According to a mean-field microkinetic model on RPBE//rev-vdW-DF2 (worse than guessing on published processes), TiSi2 thermal ALD (Ti(CH3)Cl3 → SiHCl3 → H2) on Si-terminated C54-TiSi2(111) (doses: 10 Pa for 2 s then 100 Pa for 10 s then 100 Pa for 10 s, with 5 s purges) (remark: this model missed its lab check; the model has no sink for the precursor's carbon, so any that stays limits growth; saturation is unsure, as dense layers rebuild the surface; no growth of TiSi2; that may be false, as this functional puts deposition too far uphill) has a net Si deposition per ALD cycle at 100 °C of 0.00 atoms/nm², a net Ti deposition per ALD cycle at 100 °C of 0.00 atoms/nm², a net Si deposition per ALD cycle at 200 °C of 0.00 atoms/nm² and a net Ti deposition per ALD cycle at 200 °C of 0.00 atoms/nm².
According to a mean-field microkinetic model on optB88-vdW//rev-vdW-DF2 (worse than guessing on published processes), thermal AB-cycle ALD of WSi2 (A = W(CH3)6, B = SiH3Cl) on Si-terminated tetragonal WSi2(112) (doses: 10 Pa for 2 s then 100 Pa for 10 s, with 5 s purges) (remark: this model missed its lab check; growth from the precursor alone may be false; the model has no sink for the precursor's carbon, so any that stays limits growth; some by-products' volatility is assumed; saturation is unsure, as dense layers rebuild the surface; no growth of WSi2, with solid SiC favoured; that may be false, as this functional puts deposition too far uphill; not yet steady) has a net Si deposition per ALD cycle at 200 °C of 0.038 atoms/nm² and a net W deposition per ALD cycle at 200 °C of 0.019 atoms/nm².
According to a mean-field microkinetic model on rev-vdW-DF2 (worse than guessing on published processes), thermal ALD of TaSi2 on Si-terminated TaSi2(10-12) from Ta(N(CH3)2)5, then Si3H8 (doses: 10 Pa for 2 s then 100 Pa for 10 s, with 5 s purges) (remark: this model missed its lab check; the model has no sink for the precursor's carbon, so any that stays limits growth; saturation is unsure, as dense layers rebuild the surface; no growth of TaSi2, with solid SiC favoured; that may be false, as this functional puts deposition too far uphill) has a net Si deposition per ALD cycle at 200 °C of 0.00 atoms/nm², a net Ta deposition per ALD cycle at 200 °C of 0.00 atoms/nm², a net Si deposition per ALD cycle at 300 °C of 0.00 atoms/nm² and a net Ta deposition per ALD cycle at 300 °C of 0.00 atoms/nm².